First-principles data

Calculations on an O atom (bonded to 1 In, 1 Ga and 1 Zn; to 2 In, 1 Ga and 1 Zn without the defect; 3.06 Å from the defect) at an O vacancy holding two H (charge 0; as two H on metals; the missing O was bonded to 2 In and 1 Ga; nearest metals Ga at 1.8 Å, In at 2.3 Å, Zn at 2.8 Å, In at 2.9 Å and Zn at 3.5 Å) in a-InGaZnO₄ cooled at a rate of 270 × 10¹² K/s with LAK on r²SCAN geometries (remark: such values missed their lab check; a learned potential made the glass; includes a lasting rearrangement of the glass) yield a C_Q(¹⁷O) of 2.88 MHz.